Calculated properties

LDA run on Sn3SeTe2 (P-3m1), (11-20) surface, 8.9 Å thick (remark: doubtful: it includes the strain energy of another functional's geometry) finished: surface energy per unit area = 0.4 J/m²
PET-MAD-S 1.6 (machine-learned potential) run on LuN (Fm-3m), (001) surface, 11.9 Å film finished: surface energy per unit area = 1.5 J/m²
PBE run on fluorite-type Al2Cu, (110) surface, 10.2 Å thick finished: surface energy per unit area = 1.2 J/m²
r2SCAN run on Na2PtC2 (P-3m1), (11-20) surface, 9.1 Å thick finished: surface energy per unit area = 0.5 J/m²
LDA run on monoclinic GaAlO3 (C2/m), (100) surface, 11.8 Å film (remark: doubtful: it includes the strain energy of another functional's geometry) finished: surface energy per unit area = 0.8 J/m²
PET-MAD-S 1.6 (machine-learned potential) run on lautite (CuAsS) (Pnma), (001) surface, 5.4 Å thick finished: surface energy per unit area = 1.0 J/m²
PBEsol+D3 run on ordered Sn0.5Si0.5O2 (P21/c), (010) surface, 4.6 Å thick (remark: doubtful: it includes the strain energy of another functional's geometry) finished: surface energy per unit area = 1.5 J/m²
SevenNet-l3i5 (machine-learned potential) run on Sn2Ge4Se3Te3 (Cm), (010) surface, 6.3 Å thick finished: surface energy per unit area = 0.3 J/m²